First-principles data

Ti2ZrB6 (space group R-3m), at the lattice parameters of Ti2GaB6 by SCAN -> DOS near E_F (about ±0.2 eV) 0.125 states/eV per atom
CdCu2SiSSe3 (space group Cm) by DFT-HSE06 -> formation energy -0.56 eV/atom
AlIn2AgF6 (space group Fm-3m) by rMS-RPBEl (remark: doubtful) -> reciprocal of the direction-averaged inverse hole effective mass 6.912 m_e
ZnCrNb2 (space group P4/mmm) by RPA@r2SCAN -> formation energy 0.02 eV/atom